Calculated properties

With GGA-PBEsol, we obtain for CaIn2SiO6 in Cc a cell volume per atom of 13 Å^3/atom.
Calculations on ScNiBi2 in P4/nmm (pressure: 1 GPa) with r²SCAN yield a cell volume per atom of 22 Å^3/atom.